Simulation summary

| Formula | System | Method | Remark | Quadrupole coupling C_Q of ¹⁷O [MHz] |
|---|---|---|---|---|
| low-density amorphous structure of InGaZnO4 at 5.53 grams per cubic centimetre | O atom (bonded to 2 In and 1 Ga at 1.91 to 2.13 Å), defect-free, quenched sample 6 | HSE06 on r2SCAN geometries | such values missed their lab check; a learned potential made the glass | 4.96 |